Calculated properties

formula & system & theory & remark & electric quadrupole interaction constant C_Q(⁶⁷Zn) [MHz] & ηQ \\
\hline
glassy InGaZnO4 & Zn atom (bonded to 4 O at 1.85 to 2.07 Å), defect-free, quenched sample 4 & r²SCAN & such values missed their lab check; a learned potential made the glass & -27.9 & 0.41 \\